Simulation summary

r2SCAN+rVV10 gives Hg3PaSe2F6 (C2/m) an average QTAIM atomic volume of Hg of 26.9 Å^3, an average QTAIM atomic volume of Pa of 14.8 Å^3, an average QTAIM atomic volume of Se of 26.8 Å^3 and an average QTAIM atomic volume of F of 13.7 Å^3.
r2SCAN+U predicts that I8K3Na3Pu (R-3m, #166) has an average QTAIM atomic volume of K of 23.2 Å^3, an average QTAIM atomic volume of Na of 10.8 Å^3, an average QTAIM atomic volume of Pu of 26.6 Å^3 and an average QTAIM atomic volume of I of 59.2 Å^3.
r2SCAN+rVV10 gives Br5CdCsRb2 (I4/mcm, #140) an average QTAIM atomic volume of Cs of 39.4 Å^3, an average QTAIM atomic volume of Rb of 27.8 Å^3, an average QTAIM atomic volume of Cd of 20.7 Å^3 and an average QTAIM atomic volume of Br of 41.9 Å^3.
r²SCAN predicts that manganese (Im-3m, #229) has an average QTAIM atomic volume of Mn of 14.9 Å^3.